3C-SiC, Co at an interstitial site (Co_i), defect conc. 1E20/cm3, q = +1, 2 unpaired e⁻, excl. free-carrier scattering by HSE06 (partly with r2SCAN force constants) + T-matrix and Boltzmann transport (remark: the same calculation in r2SCAN missed its lab check on dopants that give free carriers; the defect's scattering is probably a little low; leaves out scattering by the defect's spin or reorientation; may not be converged in the phonon mesh; from a small supercell, whose images affect the defect strongly) → κ_lat(200 K) 296 W m-1 K-1, κ_lat(400 K) 172 W m-1 K-1, κ_lat(600 K) 125 W m-1 K-1